Task: estimate the HISS result for the Mo2GaC MAX phase (10-10) surface in P63/mmc, #194 (slab thickness = 10.5 Å) (remark: doubtful: it includes the strain energy of another functional's geometry).
Answer: surface energy σ 2.93 J/m^2

Q: What does PBEsol give for the (110) surface of Ti2VFe in P4/mmm (6.2 Å film) (remark: doubtful)?
A: The total magnetic moment per atom is 0.16 Bohr magnetons per atom.

Task: estimate the BEEF-vdW result for the Rh8Cu (110) surface in I4/mmm, #139 (slab thickness = 22.6 Å).
Answer: E_vac − EF 5.33 eV

Q: What does r²SCAN+SOC give for Cl substituting for S (next to 1 Ag and 3 Ni) in Ni6AgS8 in R-3 (1 in 16)?
A: The density of states N(E) averaged over approximately EF ± 0.4 eV is 0.561 states/eV per atom.

Q: What does r2SCAN give for Ti2ZrNi4Si4 in Immm, #71?
A: The bulk elastic modulus is 186 GPa.

Task: estimate the HSE06 result for the Hf2TaRu (110) surface in P4/mmm, #123 (slab thickness = 9.1 Å).
Answer: E_vac − EF 4.28 eV

Q: What does LDA give for Nb3AsP2 in Fdd2, #43?
A: The calculated band gap is 0.00 eV.

Q: What does r2SCAN give for the point defect Ga_Si in TiMnRuSi in F-43m, #216 (1 out of 8)?
A: The density of states N(E) averaged over approximately EF ± 0.4 eV is 0.601 states/eV per atom, the spin polarisation of the electronic states near the Fermi level is -73.72 %, the total spin magnetic moment of the cell is 8.864 μB and the maximum local spin moment is 2.240 μB.

Q: What does r2SCAN give for the point defect Ru_Zr (8-fold site) in D88 Zr5Si3 (10% Ru doping)?
A: The density of states N(E) averaged over approximately EF ± 0.4 eV is 0.529 states/eV per atom.

Task: estimate the HISS result for the CaCuBi (10-10) surface in P-62m, #189 (slab thickness = 12.4 Å) (remark: doubtful).
Answer: calculated band gap 0.20 eV

Q: What does r2SCAN give for the point defect Vac_Ni^{0} in K2NiBr5 in I4mm, #107 (32-atom simulation cell, with respect to the elemental phases) (remark: doubtful)?
A: The defect formation energy is 2.43 eV.

Q: What does TPSSh give for Fe substituting for Al in MgAl2O4 spinel in Fd-3m (1 in 16)?
A: The calculated widest band gap in the vicinity of the Fermi level is 1.711 eV, the calculated HOMO-LUMO gap is 1.711 eV, the total spin magnetic moment of the cell is 1 μB and the maximum local spin moment is 1.027 μB.